* La3Ge2S8I (C2/c): r2SCAN+rVV10 I NQCC (absolute value) 305 MHz, highest nuclear quadrupole resonance frequency of iodine 87.9 MHz
* Ba8Ga10O5(BO3)12 (P-1): r2SCAN shifted to the HSE06 gap refractive index in the long-wavelength limit 1.69, electronic part of the relative permittivity (ε_el) 2.85, index of refraction at 589 nm 1.70, long-wavelength birefringence 0.050, birefringence at 589 nm 0.053, ν_d 60
* Li3YBi2Se6 (C2/m): r2SCAN volume 24.0 A^3/atom
* PuTe2 (P4/nmm): r2SCAN+rVV10 average imaginary part of the interband relative permittivity (800–2500 nm) 12
* barium difluoride (P-62m): r2SCAN formation energy relative to the convex hull 24 meV per atom, cohesion energy 5.42 eV atom⁻¹, ρ 5.46 g/cm3; vs experiment: BaF2 (cubic, Fm-3m): density 4.884 g/cm³ (single crystal, 293 K); BaF2 (fluorite, Fm-3m): cohesive energy 5.29 eV per atom
* Al3Cu2IrSc3 (P-62m): r2SCAN average atomic basin volume of scandium from Bader analysis 11.6 Å³, average atomic basin volume of iridium from Bader analysis 36.0 Å³, average atomic basin volume of copper from Bader analysis 25.5 Å³, average atomic basin volume of aluminum from Bader analysis 10.3 Å³
* Y3Mg3Ag2 (P-62m): r2SCAN average net Bader charge per Y atom 1.43 e, average net Bader charge per Mg atom 0.33 e, average net Bader charge per Ag atom -2.63 e
* GaLa6Ge2 (Immm): r2SCAN Ga 4p PDOS per atom integrated over occupied states 2.2, gallium 4p band centre (filled states only, Fermi level at zero) -1.22 eV, Ge 4s PDOS per atom integrated over occupied states 1.3, germanium 4s band centre (filled states only, Fermi level at zero) -8.09 eV, Ge 4p PDOS per atom integrated over occupied states 2.8, germanium 4p band centre (filled states only, Fermi level at zero) -2.06 eV
* Y2Sb (I4/mmm): r2SCAN+rVV10 DOS at E_F with SOC 0.83 per eV per atom
* Mg2As2O5 (P-1): r2SCAN 24 component of the elastic stiffness tensor in Voigt notation -14.4 GPa, 25 component of the elastic stiffness tensor in Voigt notation 2.0 GPa, 26 component of the elastic stiffness tensor in Voigt notation -14.6 GPa, 34 component of the elastic stiffness tensor in Voigt notation -17.0 GPa, 35 component of the elastic stiffness tensor in Voigt notation 0.2 GPa, 36 component of the elastic stiffness tensor in Voigt notation 3.2 GPa
* potassium monouranate (Pbam): r2SCAN shifted to the HSE06 gap refractive index n_a at 589 nm 1.75, refractive index n along [010] at λ = 589 nm 1.85, refractive index along the c axis at 589 nm 1.95
* Ir6ZrSc5 (Immm): r2SCAN average net Bader charge per Sc atom 1.64 e, average net Bader charge per Zr atom 1.78 e, average net Bader charge per Ir atom -1.66 e
* PdNiLaAs2 (P4/nmm): r2SCAN (remark: metallic, and in good metals electrons carry most of the heat) Pugh's ratio B/G 2.29, longitudinal wave velocity 4.82 km/s, speed of sound (transverse waves) 2.53 km/s, Debye sound velocity v_D 2.83 km/s, Debye temperature 320 K, theoretical minimum κ_L 0.79 W/m·K
* HfFeAs (Pnma): r2SCAN T_MFA 960 K, Weiss temperature 494 K, spin-wave bandwidth 385 meV, maximum magnon velocity 41 km/s
* Sn4Pd3MgSr2 (P-4m2): r2SCAN reflectivity (450 nm) 27 %, reflectivity (550 nm) 58 %, reflectivity (633 nm) 67 %, reflectivity (650 nm) 68 %
* Ir2CoW (Cmcm): r2SCAN volume 13.7 A^3/atom